DFT results

formula, case, method, remark, result
bare TiN(100) versus amorphous Al2O3 with 7.2 OH per nm², "initial uptake of TiCl4 with no inhibitor, p_precursor = 10 Pa", transition-state theory on rev-vdW-DF2//r2SCAN+rVV10 (no better than guessing on published processes), "this method missed its lab check on sticking probabilities; first steps on ideal surfaces, not a film's selectivity; one patch of a glass that a learned potential made; the slab has a lower form; this approach missed its lab check on selectivity; uptake on TiN(100) may be too high", "log10 of the uptake rate ratio, TiN(100) versus Al2O3, 150 °C 0.0; log10 of the uptake rate ratio, TiN(100) versus Al2O3, 250 °C 0.1; log10 of the uptake rate ratio, TiN(100) versus Al2O3, 350 °C 0.7"
clean (-111) face of ZrO2 in the monoclinic phase, "Si atom (in H2ISi; bonded to 2 H and I, and to O of the surface) of reacted SiH2I2 (split into H2ISi (on O and Zr) and I (on Zr)), coverage 0.75 × 10¹⁴ cm⁻²", HSE06 ΔSCF on r2SCAN+rVV10 geometries, "its lab check passed, but had no case like this; other products may be lower", silicon 2p3/2 ionisation energy referred to the adsorbate-free surface's vacuum level after calibration against a single measured line 106.97 eV